According to PET-MAD, BaMg2S3 [Immm, #71] (temperature: 1200) has a difference between the highest and lowest coefficients of linear thermal expansion along the lattice axes over 300–1200 K, from molecular dynamics with a universal machine-learning interatomic potential of 21.8 ppm/°C.